Simulation summary

formula & symmetry & functional & result \\
\hline
Gd3AlCrS7 & P1, #1 & r2SCAN & effective density of valence states at 300 K 1.1e+20 per cm³; distance to the next valence band of its spin 1.23 eV; distance to the valence top of the other spin 0.01 eV \\
Zr6PdGe2 & P-62m, #189 & r2SCAN & unscreened plasma energy of free electrons 3.06 eV; least unscreened plasma energy over polarisations 2.12 eV; lowest plasmon 16.04 eV; plasmonic quality −ε1/ε2 at 633 nm 0.03; sunlight absorbed by an opaque piece 42 %; daylight through a 10 nm film 22 % \\